At the r2SCAN+SOC level, the VMo6 (0001) surface (R-3m, No. 166) (film thickness 18.8 Å) shows a surface formation energy of 3.21 J m⁻².
At the r2SCAN level, a neutral vacancy on the Ir sublattice (V_Ir) in Mg3Ir2RhSn3 (P-62m, No. 189) (supercell of 27 atoms) shows a N(E) within ~0.4 eV of E_F of 0.419 states/eV per atom.
According to TASK, Co2AuCuN (P4/mmm, No. 123) has a N(E) within ~0.4 eV of E_F of 0.546 states/eV per atom, a spin polarization near the Fermi level of -64.67 % and a maximum atom-resolved spin moment of 1.690 μB.
At the PBEsol level, Se incorporated on the S sublattice (Se_S) (site 1 of 3) in Ag3AsS4 (Pmn2_1, No. 31) (1 in every 16 substituted) shows an energy of substitution of 0.18 eV.
At the PBEsol level, the PdNi (11-20) surface (P3m1, No. 156) (film thickness 7.9 Å) shows a ⟨d_NN⟩ of 2.423 angstrom, a film thickness t from the outermost nuclear positions of 6.757 angstrom and a minimum atomic pair distance r_min of 2.309 angstrom.
At the HSE06 level, Br incorporated on the I sublattice (Br_I) in BeAg2I4 (I-42m, No. 121) (Br doping level: 12.5%) shows a calculated largest gap near E_F of 3.532 eV and a calculated HOMO-LUMO energy gap ΔE_HL of 3.532 eV.
According to r2SCAN, a neutral Ni vacancy (next to 3 Hf, 4 Si and 1 Ti) in HfTiNi2Si2 (R3m) (24-atom cell, from the pure elements) has a formation energy E_f of 1.69 eV.
According to HSE06, a neutral interstitial H atom (H_i) in MgHgTe2 (P-4m2, No. 115) (supercell of 32 atoms) has a calculated largest gap near E_F of 1.289 eV and a calculated HOMO-LUMO energy gap ΔE_HL of 0.000 eV.
At the vdW-DF-cx level, a thin film exposing the (10-10) face of MnNi5 (thickness ≈ 7 Å, indexed as {11-20} in the underlying hexagonal cell, Co substituted for the outermost Ni) shows a work function Φ of 4.18 eV.
At the PBEsol level, a neutral vacancy on the Ga sublattice (V_Ga) in Ga2Sn2Bi (I4/mmm, No. 139) (25 atoms per supercell, pure elements as reference) shows a formation energy E_f of 0.41 eV.
According to N12-SX, stannite-type Cu2CdSiTe4 has a calculated largest gap near E_F of 1.291 eV and a calculated HOMO-LUMO energy gap ΔE_HL of 1.291 eV.
At the HSE06 level, a neutral N interstitial in Y2RhGa6 (P-3) (27-atom cell) shows a N(E) within ~0.4 eV of E_F of 0.335 states/eV per atom.